Simulation summary

SrCdO2 [I41/amd] | r2SCAN meta-GGA | mass per unit volume 6.41 g/cm3 | energy relative to competing phases 12 meV per atom | cohesive energy (E$_{coh}$) 4.25 eV/atom
orthorhombic Y2TiO5 [Pnma] | r2SCAN meta-GGA | mass per unit volume 4.74 g/cm3 | energy relative to competing phases -20 meV per atom | cohesive energy (E$_{coh}$) 7.13 eV/atom
monoclinic lutetium hafnium nitride Lu$_{2}$Hf$_{2}$N$_{3}$ [No. 12] | r2SCAN meta-GGA | mass per unit volume 12.46 g/cm3 | energy relative to competing phases 80 meV per atom | cohesive energy (E$_{coh}$) 6.81 eV/atom | density of states at the Fermi level 0.26 per eV per atom
Li2ZnGa [P-43m] | r2SCAN meta-GGA | mass per unit volume 4.27 g/cm3 | energy relative to competing phases 43 meV per atom | cohesive energy (E$_{coh}$) 2.15 eV/atom | density of states at the Fermi level 0.25 per eV per atom
chalcopyrite BeP$_{2}$Sn | r2SCAN meta-GGA | mass per unit volume 3.96 g/cm3 | energy relative to competing phases 5 meV per atom | cohesive energy (E$_{coh}$) 3.75 eV/atom
NiO2 [Pnma] | r2SCAN meta-GGA | mass per unit volume 5.59 g/cm3 | cohesive energy (E$_{coh}$) 4.29 eV/atom
tetragonal copper thallium sulfide Cu$_{7}$TlS [No. 129] | r²SCAN+rVV10 | mass per unit volume 8.87 g/cm3 | energy relative to competing phases 32 meV per atom | cohesive energy (E$_{coh}$) 3.90 eV/atom | density of states at the Fermi level 0.28 per eV per atom
NaPrSnSe3 [C2] | r²SCAN+rVV10 | mass per unit volume 5.25 g/cm3 | energy relative to competing phases 26 meV per atom
orthorhombic FH$_{2}$NZn [No. 33] | r2SCAN meta-GGA | mass per unit volume 3.39 g/cm3 | energy relative to competing phases -26 meV per atom | cohesive energy (E$_{coh}$) 3.40 eV/atom
hexagonal indium gallium telluride InGaTe$_{2}$ [No. 186] | r2SCAN meta-GGA | mass per unit volume 5.30 g/cm3
Y2Bi2O7 [P21] | r2SCAN meta-GGA | mass per unit volume 7.34 g/cm3 | energy relative to competing phases 76 meV per atom | cohesive energy (E$_{coh}$) 5.29 eV/atom
trigonal As$_{2}$MoTe$_{2}$ [No. 156] | r²SCAN+rVV10 | mass per unit volume 6.44 g/cm3 | energy relative to competing phases 9 meV per atom | cohesive energy (E$_{coh}$) 3.60 eV/atom
orthorhombic magnesium cadmium antimonide Mg$_{3}$CdSb$_{8}$ [No. 21] | r²SCAN+rVV10 | mass per unit volume 5.20 g/cm3 | energy relative to competing phases 32 meV per atom | cohesive energy (E$_{coh}$) 2.62 eV/atom
rhombohedral Ge$_{4}$SnTe$_{5}$ [No. 160] | r²SCAN+rVV10 | mass per unit volume 6.20 g/cm3 | energy relative to competing phases 28 meV per atom | cohesive energy (E$_{coh}$) 3.31 eV/atom
TiV2 [P6/mmm] | r2SCAN meta-GGA | mass per unit volume 5.62 g/cm3 | energy relative to competing phases 155 meV per atom | cohesive energy (E$_{coh}$) 4.54 eV/atom | density of states at the Fermi level 1.14 per eV per atom
rhombohedral Ga$_{2}$PSe [No. 160] | r²SCAN+rVV10 | mass per unit volume 4.65 g/cm3 | cohesive energy (E$_{coh}$) 3.65 eV/atom